At the r²SCAN+rVV10 level, the reaction Hf(NMe2)4 → C8H23HfN4* + H* (by C-H scission; Hf(NMe2)4 = tetrakis(dimethylamido)hafnium) at a full inhibitor layer of (tert-butyl)(dimethylamino)dimethylsilane (bound by SiMe2(tBu)(NMe2) → SiC8H20N* + ½ H2; 2.0 per nm²) on bare tungsten(110) (1.48 nm² of surface per supercell) (remark: the inhibitors move aside, over an unknown barrier) shows a transition-state Bader charge of the reacting W atom of 0.16 e, a transition-state Bader charge of the reacting C atom of 0.31 e and a transition-state Bader charge of the reacting H atom of -0.28 e.